{"compound": "β-Si₃N₄(0001) with NH₂ and NH coverages of 6.0 and 6.0 nm⁻²", "system": "band of the symmetric N-H stretch of NH2 bonded to Si (one mode per cell) at the reacting site after the step N-H* + MoF6 → N-MoF5* + HF, simulation cell of 1.5 nm²", "method": "PBEsol", "remark": "such values missed their lab check in r2SCAN+rVV10; the product may have lower forms", "harmonic vibrational wavenumber ν̃ [1/cm]": 3405}
{"compound": "formation of Al(CH₃CH(CH₂)CH₃)3Cl* and Ti(CH₃)Cl₂* from Al(CH₃CH(CH₂)CH₃)3* and Ti(CH₃)Cl₃* on the Al termination of γ-TiAl(110)", "method": "optB88-vdW//rev-vdW-DF2", "remark": "the same calculation in rev-vdW-DF2 missed its lab check; the saddle is only one stage's, and another may be higher; DFT didn't follow the whole path", "E_a relative to separately adsorbed reactants [eV]": 0.36}
{"compound": "non-crystalline InGaZnO₄", "system": "O atom (bonded to 4 Zn; 3.01 Å from the defect) at an O vacancy (charge +2; the missing O was bonded to 3 In and 1 Zn; nearest metals In at 2.2 Å, In at 2.4 Å, Zn at 2.5 Å, In at 2.5 Å and Zn at 3.1 Å)", "method": "HSE06 on r2SCAN geometries", "remark": "such values missed their lab check; a learned potential made the glass", "NQCC C_Q for ¹⁷O [MHz]": 3.42}
{"compound": "gas-phase dissociation SiCl2(PMe3) → SiCl(PMe3) + Cl", "method": "r2SCAN-D4//ωB97X-D3(BJ)", "remark": "not checked against measurements", "D_0 [eV]": 4.13}
{"compound": "indium antimonide-I", "system": "S dopant on a Sb site (S(Sb)), chemical potentials referenced to the elemental phases", "method": "HSE06", "remark": "an unsure finite-size correction; not checked against measurements", "formation energy with the Fermi level at midgap [eV]": -0.47, "q minimizing the formation energy E_f(q) at E_F = E_g/2 above the VBM [e]": 1, "formation energy (charge +1, Fermi level at VBM) [eV]": -0.65}
{"compound": "a single Ni adatom on bare TiN(111), ending in Ti", "method": "transition-state theory on rev-vdW-DF2", "remark": "the same calculation in r2SCAN+rVV10 missed its lab check on barriers; the program warned about an electronic state; only a scale, as the barrier is under 3 kT", "per-path rate constant for hopping in the lowest-barrier direction at 400 °C [s⁻¹]": 1.2e+11}
{"compound": "bare Ru(0001) surface", "system": "TiCl4 adsorbed on a full inhibitor layer of acetylacetone (enol) (bound by Hacac → C5H7O2* + ½ H2; 2.5 per nm²), supercell area of 1.57 nm²", "method": "transition-state theory on r2SCAN+rVV10", "remark": "not checked against measurements; with estimated vibrations", "activation energy for molecular desorption from the Arrhenius equation at 250 °C [eV]": 0.69, "base-10 logarithm of the Arrhenius A factor for non-dissociative desorption in s⁻¹ at 250 °C": 16.2, "common logarithm of k_des in s⁻¹ for the molecularly adsorbed species leaving intact at 150 °C": 7.9, "common logarithm of k_des in s⁻¹ for the molecularly adsorbed species leaving intact at 250 °C": 9.5, "common logarithm of k_des in s⁻¹ for the molecularly adsorbed species leaving intact at 350 °C": 10.6}
{"compound": "vacuum-separated HfO₂ (1̄01) slab containing 8 cation layers and constructed from the monoclinic structure (space group P21/c)", "system": "equilibrium in-plane lattice, per-area values based on the as-cut area, adsorbate-free", "method": "one-shot HSE06 on r2SCAN+rVV10 orbitals and geometries", "remark": "not checked against measurements; the k-mesh can miss a band edge", "electron affinity (EA) based on the bulk conduction band edge, averaged over the top and bottom surfaces [eV]": 2.10}
{"compound": "C15 HfMo₂", "system": "grain-boundary-free, perfectly rough surfaces (p = 0), orientationally averaged", "method": "r2SCAN + a Boltzmann size-effect model", "remark": "not checked against measurements; its bulk resistivity comes from a calculation that missed its lab check", "thin-film resistivity at 295 K and 5 nm thickness [μΩ·cm]": 23.4, "thin-film resistivity at 295 K and 10 nm thickness [μΩ·cm]": 17.8, "thin-film resistivity at 295 K and 20 nm thickness [μΩ·cm]": 14.8, "thin-film resistivity at 295 K and 50 nm thickness [μΩ·cm]": 13.0}
{"compound": "a 6-atom Au cluster on bare GaN(10-10)", "system": "unreacted with the surface", "method": "rev-vdW-DF2", "remark": "the same calculation in r2SCAN+rVV10 missed its lab check; a larger cell may hold a lower, longer shape", "energy of the heaped or upright form less the flat-lying form [eV]": -0.20}
{"compound": "single molybdenum adatom on suspended monolayer MoTe₂ (1H polytype) without defects", "system": "TS for passing through the sheet", "method": "r2SCAN+rVV10", "E_def of the sheet [eV]": 2.08}
{"compound": "dissociation of adsorbed CH₃N(CH₃)CHCHN(CH₃)CH₃ into adsorbed CH₃N(CH₃)CHCN(CH₃)CH₃ and H on Co(0001)", "method": "harmonic transition-state theory on r2SCAN+rVV10//rev-vdW-DF2", "remark": "the same calculation in rev-vdW-DF2 missed its lab check on barriers", "200 °C forward rate constant, log10(k/s⁻¹)": 9.0, "300 °C forward rate constant, log10(k/s⁻¹)": 9.7, "400 °C forward rate constant, log10(k/s⁻¹)": 10.3, "lg(k_rev/s⁻¹) at 300 °C, site-normalised, unit coverages": 5.9, "log10 of the reaction probability per gas-surface collision at 300 °C": 0.0}
{"compound": "tantalum nitride", "space_group": "P6̄2m, No. 189", "method": "r²SCAN", "mean net atomic charge of Ta from Bader (QTAIM) analysis [e]": 1.72, "mean net atomic charge of N from Bader (QTAIM) analysis [e]": -1.72}
{"compound": "disilicon dinitride oxide", "space_group": "Cmc2₁, No. 36", "system": "Pt dopant on a Si site (Pt(Si))", "method": "DD-RSH-CAM", "no-phonon line energy for electron trapping by the defect in charge state 0 [eV]": 4.91, "Franck-Condon shift d_FC for capture of an electron by a center of charge 0 [eV]": 0.87, "⟨ħω⟩ (e⁻ capture, initial q = 0) [meV]": 109, "Huang–Rhys factor (lower bound) for electron capture in the 0 charge state": 8.0, "classical electron capture barrier for charge state 0 [eV]": 4.66, "emission maximum assuming radiative electron capture by a center of charge 0 [eV]": 4.04}
{"compound": "polar orthorhombic ZrO₂ (space group 29) with a cation-site Ti fraction of 12.5%", "system": "0 GPa, Zr₂₈Ti₄O₆₄ quasirandom supercell, single configuration, single domain, 1-axis on the long axis, 3-axis on the polarization vector as defined from cubic fluorite", "method": "PBEsol", "remark": "not checked against measurements; uncertain, as one strain is very soft", "piezoelectric strain coefficient d33 [pm/V]": -4.5, "piezoelectric strain coefficient d31 [pm/V]": -12.9, "piezoelectric strain coefficient d32 [pm/V]": -4.0, "piezoelectric strain coefficient d15 [pm/V]": -8.6, "piezoelectric strain coefficient d24 [pm/V]": 9.2}
{"compound": "amorphous In-Ga-Zn oxide (In:Ga:Zn = 1:1:4)", "system": "O atom (neighbours Zn at 1.90 Å (which has 4 O), Zn at 1.97 Å (4 O), Zn at 1.98 Å (3 O), Zn at 1.99 Å (5 O); 3.06 Å from the defect) at an O vacancy holding one H (charge +1; as H on metal; the missing O was bonded to 4 Zn; nearest metals Zn at 2.0 Å, Zn at 2.0 Å, Zn at 2.0 Å, Zn at 3.0 Å and Zn at 3.4 Å)", "method": "LAK ΔSCF on r2SCAN geometries", "remark": "not checked against measurements; a learned potential made the glass; without the cell's charged background, about 0.2 eV higher per unit of positive charge", "ΔBE(O 1s) relative to the O mean in the defect-free film [eV]": 0.48}